Calculated properties

Ag substituting for Ni at the Σ3 (111)[1-10] symmetric tilt grain boundary in CsCl-type NiAl, 1.76 solute atoms per nm² by r2SCAN meta-GGA -> nearest-neighbour Ag–Ni spacing (minimum) 2.44 Å, nearest-neighbour Ag–Al spacing (minimum) 2.53 Å, q$_{Bader}$(Ag solute) -1.70 e, increase in normal expansion over the pure, solute-free grain boundary 0.10 Å
β-Ga$_2$O$_3$ in C2/m, defect pair of a substitutional calcium impurity at the gallium site and an oxygen vacancy, charge +2, spin 1/2, on the Ga site with 4 O at a mean 1.84 Å and the O site with 3 Ga at a mean 1.91 Å, about C1 symmetry, nucleus: O with 3 Ga at 1.86 to 1.90 Å, 2.89 Å from the atom with the most spin by r2SCAN on HSE06 geometries (remark: in a test radical the isotropic part was over 25% off the all-electron value) -> ¹⁷O Fermi contact term -4.69 MHz, ¹⁷O anisotropic hfi parameter (A∥ − a)/2 -6.55 MHz
amorphous In-Zn oxide (In:Zn = 1:3), O atom (bonded to 3 In and 1 Zn; 3.70 Å from the defect) at an O vacancy (charge 0; the missing O was bonded to 2 In and 2 Zn; nearest metals In at 1.5 Å, In at 2.0 Å, Zn at 2.5 Å, Zn at 2.9 Å and Zn at 3.0 Å) by r2SCAN meta-GGA (remark: such values missed their lab check; a learned potential made the glass; includes a lasting rearrangement of the glass) -> nuclear quadrupole coupling constant C_Q of ¹⁷O 4.19 MHz, quadrupolar asymmetry parameter η$_Q$ 0.25
SiO$_2$ (nitrided) on SiC (4H polytype, polar planes), O atom (bonded to 3 Si at 1.75 to 1.76 Å; 4.2 Å from the defect's centre; 3.1 Å into the amorphous SiO2 from the interface at the Si face (0001) of 4H-SiC) at an O vacancy (charge +1; spin moment 1 μB; 5.4 Å into the amorphous SiO2 from the interface at the C face (000-1) of 4H-SiC) in a stack by PBEsol ΔSCF on HSE06 geometries (remark: atoms' shifts narrowly missed their lab check; one small model of the interface; the mean of any spin-split line; the carrier is trapped on other atoms nearby; not converged with the cell's size) -> O 1s core-level shift (CLS) referenced to the same atom in the defect-free cell 2.53 eV
a-InGaZnO (In:Ga:Zn = 2:1:3), O atom (bonded to 3 In and 1 Ga; 3.30 Å from the defect) at an O vacancy (charge 0; the missing O was bonded to 2 In and 1 Zn; nearest metals In at 2.0 Å, Zn at 2.3 Å, In at 2.6 Å, Zn at 2.6 Å and In at 3.0 Å) by r2SCAN meta-GGA (remark: not checked against measurements; a learned potential made the glass; it may ionize in a larger cell; with the core hole its sign may differ) -> O 1s BE shift (initial state only) vs. mean O BE of the defect-free film 0.27 eV, initial-state O 1s core-level binding energy shift relative to the same atom in the defect-free structure -0.04 eV
the reaction cyclo[C(CH3)(SiCl2)CHCHCHCH]* → cyclo[C(CH3)(SiCl)CHCHCHCH]* + Cl* on Sc/Si-terminated ScSi(010) (axes c < a < b) by RPBE//rev-vdW-DF2 (remark: the saddle is mainly another motion than the bond's breaking; further bonds break past the saddle; the top lies below the separated reactants or products) -> energy barrier for the surface reaction from the adsorbed initial state 0.05 eV
interstitial H in amorphous In-Sn-Zn oxide (In:Sn:Zn = 1:1:1), 150-atom sample no. 6 by r2SCAN meta-GGA (remark: a learned potential made the glass; not checked against measurements; the RPA puts such levels lower in energy; the trap may ionise in a larger cell) -> E$_C$ − ε(+1/-1) with each charge state at its lowest-energy site -0.91 eV
the gas-phase ligand exchange WBr5 + AlH(CH3)2 → WHBr4 + Al(CH3)2Br by collision theory for hard spheres 5 Å across (remark: not checked against measurements; no saddle was found, and the real rate may be far lower) -> upper limit to log₁₀ k at 100 °C (high-pressure limit, k in cm³ molecule⁻¹ s⁻¹) -9.5, upper limit to log₁₀ k at 200 °C (high-pressure limit, k in cm³ molecule⁻¹ s⁻¹) -9.5, upper limit to log₁₀ k at 300 °C (high-pressure limit, k in cm³ molecule⁻¹ s⁻¹) -9.4, upper limit to log₁₀ k at 400 °C (high-pressure limit, k in cm³ molecule⁻¹ s⁻¹) -9.4